DFT results

r²SCAN gives Cu4Ge2Mg (#166) a ⟨V_Bader⟩(Mg) of 6.5 Å3, a ⟨V_Bader⟩(Cu) of 12.7 Å3 and a ⟨V_Bader⟩(Ge) of 22.7 Å3.

r²SCAN predicts that Cu2In2Ti3 (#65) has a ⟨V_Bader⟩(Ti) of 12.6 Å3, a ⟨V_Bader⟩(Cu) of 16.0 Å3 and a ⟨V_Bader⟩(In) of 23.8 Å3.

r²SCAN predicts that DyCoGa5 (P4/mmm) has a ⟨V_Bader⟩(Dy) of 15.7 Å3, a ⟨V_Bader⟩(Co) of 13.9 Å3 and a ⟨V_Bader⟩(Ga) of 17.6 Å3.

r²SCAN gives Nb4GaSiC2 (P-6m2) a ⟨V_Bader⟩(Nb) of 13.3 Å3, a ⟨V_Bader⟩(Ga) of 19.5 Å3, a ⟨V_Bader⟩(Si) of 18.2 Å3 and a ⟨V_Bader⟩(C) of 11.3 Å3.

r²SCAN gives Pt2ScY (#11) a ⟨V_Bader⟩(Y) of 14.7 Å3, a ⟨V_Bader⟩(Sc) of 10.3 Å3 and a ⟨V_Bader⟩(Pt) of 27.2 Å3.

r2SCAN+rVV10 predicts that BrGaHgSe (#156) has a ⟨V_Bader⟩(Hg) of 37.2 Å3, a ⟨V_Bader⟩(Ga) of 13.9 Å3, a ⟨V_Bader⟩(Se) of 30.2 Å3 and a ⟨V_Bader⟩(Br) of 33.6 Å3.

r2SCAN+rVV10 predicts that Br6SrTl4 (#167) has a ⟨V_Bader⟩(Tl) of 32.8 Å3, a ⟨V_Bader⟩(Sr) of 18.2 Å3 and a ⟨V_Bader⟩(Br) of 38.1 Å3.

r²SCAN predicts that BiInPd6 (#123) has a ⟨V_Bader⟩(Pd) of 16.5 Å3, a ⟨V_Bader⟩(In) of 14.8 Å3 and a ⟨V_Bader⟩(Bi) of 18.3 Å3.

r²SCAN gives In5La2Pt4 (#69) a ⟨V_Bader⟩(La) of 23.8 Å3, a ⟨V_Bader⟩(Pt) of 25.4 Å3 and a ⟨V_Bader⟩(In) of 20.4 Å3.

r²SCAN predicts that CaScRh2 (P4/mmm) has a ⟨V_Bader⟩(Ca) of 12.7 Å3, a ⟨V_Bader⟩(Sc) of 10.1 Å3 and a ⟨V_Bader⟩(Rh) of 24.7 Å3.

r2SCAN+rVV10 gives La2SeSn (#141) a ⟨V_Bader⟩(La) of 24.6 Å3, a ⟨V_Bader⟩(Sn) of 43.3 Å3 and a ⟨V_Bader⟩(Se) of 35.3 Å3.

r²SCAN predicts that GaSb2Ti5 (#140) has a ⟨V_Bader⟩(Ti) of 12.7 Å3, a ⟨V_Bader⟩(Ga) of 20.7 Å3 and a ⟨V_Bader⟩(Sb) of 28.4 Å3.

r²SCAN gives KUSbO6 (Ima2) a ⟨V_Bader⟩(K) of 21.4 Å3, a ⟨V_Bader⟩(U) of 14.3 Å3, a ⟨V_Bader⟩(Sb) of 9.0 Å3 and a ⟨V_Bader⟩(O) of 16.1 Å3.

r2SCAN+rVV10 predicts that C8H10ClNO3 (#2) has a ⟨V_Bader⟩(C) of 9.6 Å3, a ⟨V_Bader⟩(H) of 4.1 Å3, a ⟨V_Bader⟩(O) of 17.8 Å3, a ⟨V_Bader⟩(N) of 13.8 Å3 and a ⟨V_Bader⟩(Cl) of 32.0 Å3.

r²SCAN gives HPtTh (#11) a ⟨V_Bader⟩(Th) of 20.3 Å3, a ⟨V_Bader⟩(Pt) of 24.9 Å3 and a ⟨V_Bader⟩(H) of 6.8 Å3.

r²SCAN gives Ga2GeSc (#123) a ⟨V_Bader⟩(Sc) of 11.2 Å3, a ⟨V_Bader⟩(Ga) of 18.4 Å3 and a ⟨V_Bader⟩(Ge) of 21.4 Å3.

r2SCAN+rVV10 gives C16H16 (#14) a ⟨V_Bader⟩(C) of 9.4 Å3 and a ⟨V_Bader⟩(H) of 6.8 Å3.

r²SCAN gives Au3GeSn2 (#36) a ⟨V_Bader⟩(Au) of 24.1 Å3, a ⟨V_Bader⟩(Sn) of 22.3 Å3 and a ⟨V_Bader⟩(Ge) of 17.5 Å3.

r²SCAN predicts that AgPaS3 (Pmc21) has a ⟨V_Bader⟩(Ag) of 20.6 Å3, a ⟨V_Bader⟩(Pa) of 18.6 Å3 and a ⟨V_Bader⟩(S) of 23.5 Å3.

r2SCAN+rVV10 predicts that Ca3Mg2Sb4 (#12) has a ⟨V_Bader⟩(Ca) of 15.5 Å3, a ⟨V_Bader⟩(Mg) of 7.4 Å3 and a ⟨V_Bader⟩(Sb) of 49.3 Å3.

r2SCAN+rVV10 gives Ba6BrI3S2 (#12) a ⟨V_Bader⟩(Ba) of 30.5 Å3, a ⟨V_Bader⟩(S) of 36.5 Å3, a ⟨V_Bader⟩(I) of 50.1 Å3 and a ⟨V_Bader⟩(Br) of 37.7 Å3.

r²SCAN gives CoCuPt6 (#123) a ⟨V_Bader⟩(Co) of 9.6 Å3, a ⟨V_Bader⟩(Pt) of 16.0 Å3 and a ⟨V_Bader⟩(Cu) of 9.9 Å3.

r²SCAN predicts that ZrRhPd2 (P4/mmm) has a ⟨V_Bader⟩(Zr) of 12.3 Å3, a ⟨V_Bader⟩(Rh) of 17.2 Å3 and a ⟨V_Bader⟩(Pd) of 16.7 Å3.

r2SCAN+U predicts that Li4MnO16P4V3 (#6) has a ⟨V_Bader⟩(Li) of 3.1 Å3, a ⟨V_Bader⟩(Mn) of 10.3 Å3, a ⟨V_Bader⟩(V) of 10.8 Å3, a ⟨V_Bader⟩(P) of 2.8 Å3 and a ⟨V_Bader⟩(O) of 14.3 Å3.

r²SCAN predicts that Ca2Rh3PtSi4 (P-4m2) has a ⟨V_Bader⟩(Ca) of 12.6 Å3, a ⟨V_Bader⟩(Rh) of 21.4 Å3, a ⟨V_Bader⟩(Pt) of 23.0 Å3 and a ⟨V_Bader⟩(Si) of 13.7 Å3.

r2SCAN+rVV10 gives AcCe2Na3S6 (#12) a ⟨V_Bader⟩(Na) of 9.7 Å3, a ⟨V_Bader⟩(Ce) of 20.4 Å3, a ⟨V_Bader⟩(Ac) of 24.4 Å3 and a ⟨V_Bader⟩(S) of 34.9 Å3.

r²SCAN gives Ni2PtY2 (#71) a ⟨V_Bader⟩(Y) of 15.2 Å3, a ⟨V_Bader⟩(Ni) of 17.0 Å3 and a ⟨V_Bader⟩(Pt) of 26.2 Å3.

r²SCAN gives SrMnFeAs2 (I-4m2) a ⟨V_Bader⟩(Sr) of 19.7 Å3, a ⟨V_Bader⟩(Mn) of 13.2 Å3, a ⟨V_Bader⟩(Fe) of 13.8 Å3 and a ⟨V_Bader⟩(As) of 28.6 Å3.

r²SCAN gives Sc4MgFe (F-43m) a ⟨V_Bader⟩(Sc) of 16.9 Å3, a ⟨V_Bader⟩(Mg) of 24.7 Å3 and a ⟨V_Bader⟩(Fe) of 35.8 Å3.

r²SCAN predicts that CoPt3V2 (#65) has a ⟨V_Bader⟩(V) of 9.6 Å3, a ⟨V_Bader⟩(Co) of 10.9 Å3 and a ⟨V_Bader⟩(Pt) of 18.0 Å3.

r²SCAN predicts that BiO6ScTa (#102) has a ⟨V_Bader⟩(Bi) of 15.1 Å3, a ⟨V_Bader⟩(Sc) of 8.5 Å3, a ⟨V_Bader⟩(Ta) of 9.2 Å3 and a ⟨V_Bader⟩(O) of 13.9 Å3.

r²SCAN predicts that Mg4S8Sc3 (#12) has a ⟨V_Bader⟩(Mg) of 5.6 Å3, a ⟨V_Bader⟩(Sc) of 10.4 Å3 and a ⟨V_Bader⟩(S) of 28.4 Å3.